Task: estimate the HSE result for Hf4O (space group Pm-3m) (remark: doubtful: it includes the strain energy of another functional's geometry).
Answer: formation energy -1.09 eV per atom